First-principles data

According to HSE06, an O vacancy in amorphous In-Ga-Zn oxide (In:Ga:Zn = 1:3:2) (168-atom sample no. 6) (remark: a learned potential made the glass; not checked against measurements) has an effective long-range hopping barrier with the deepest site as energy zero, charge +2 of 1.70 eV. According to HISS, H interstitial defect in amorphous Ga2O3 (S4 (180-atom structural model)) (remark: a learned potential made the glass; the activation energy is too high, to judge by measurements) has an effective long-range hopping barrier with the deepest site as energy zero, charge +1 of 1.52 eV. According to HSE06 (relaxed in HSE06), V_O in a-In-Ga-Zn-O (In:Ga:Zn = 3:2:1) (S7 (174-atom structural model)) (remark: a learned potential made the glass; not checked against measurements) has an effective long-range hopping barrier with the deepest site as energy zero, charge +2 of 1.14 eV. According to HSE06, hydrogen interstitial (H_i) in amorphous In-Ga oxide with In:Ga = 3:1 (S3 (180-atom structural model)) (remark: a learned potential made the glass; the activation energy is too high, to judge by measurements) has an effective long-range hopping barrier with the deepest site as energy zero, charge +1 of 1.27 eV. At the HISS level, V_O in a-InGaZnO4 (S6 (168-atom structural model)) (remark: a learned potential made the glass; not checked against measurements; the highest saddle's energy is only estimated) shows an effective long-range hopping barrier with the deepest site as energy zero, charge +2 of 1.50 eV. At the r²SCAN level, V_O defect in amorphous In-Zn oxide, In/Zn = 1/2 (S2 (156-atom structural model)) (remark: a learned potential made the glass; not checked against measurements; corrected for the glass's own relaxation) shows an effective long-range hopping barrier with the deepest site as energy zero, charge +2 of 1.26 eV. At the HSE06 level, V_O in a-In-Ga-Zn-O (In:Ga:Zn = 5:1:6) (S5 (162-atom structural model)) (remark: a learned potential made the glass; not checked against measurements) shows an effective long-range hopping barrier with the deepest site as energy zero, charge +2 of 1.15 eV. According to HSE06 (relaxed in HSE06), an O vacancy in amorphous In-Ga-Zn oxide (In:Ga:Zn = 1:1:2) (162-atom sample no. 2) (remark: a learned potential made the glass; not checked against measurements) has an effective long-range hopping barrier with the deepest site as energy zero, charge +2 of 1.40 eV. According to HISS, V_O in a-In-Ga-Zn-O (In:Ga:Zn = 2:1:1) (S8 (171-atom structural model)) (remark: a learned potential made the glass; not checked against measurements) has an effective long-range hopping barrier with the deepest site as energy zero, charge +2 of 1.66 eV. According to DD-PBE0, V_O defect in amorphous Ga-Zn oxide, Ga/Zn = 2/1 (S1 (168-atom structural model)) (remark: a learned potential made the glass; not checked against measurements) has an effective long-range hopping barrier with the deepest site as energy zero, charge +2 of 2.14 eV. According to HSE06, H interstitial in amorphous In-Ga-Zn-O (In:Ga:Zn = 2:2:1) (S7 (168-atom structural model)) (remark: a learned potential made the glass; the activation energy is too high, to judge by measurements) has an effective long-range hopping barrier with the deepest site as energy zero, charge +1 of 1.32 eV. At the DD-PBE0 level, H interstitial in amorphous In-Ga-Zn-O (In:Ga:Zn = 2:1:3) (S4 (162-atom structural model)) (remark: a learned potential made the glass; the activation energy is too high, to judge by measurements; the highest saddle's energy is only estimated) shows an effective long-range hopping barrier with the deepest site as energy zero, charge +1 of 1.33 eV.